Simulation summary

GGA-PBEsol run on rhombohedral InGaBi2 (space group R3m, no. 160), Se incorporated on the Bi sublattice (Se_Bi) (next to 3 Ga and 1 In), with 25% selenium finished: density of states within about 0.4 eV of the Fermi level = 0.239 states/eV per atom
r²SCAN run on rocksalt lead monoselenide, neutral vacant Se site (Va_Se), 32-site supercell finished: mean outward shift of the defect site's first shell of neighbours = -0.071 Å, largest shift of a host atom = 0.071 Å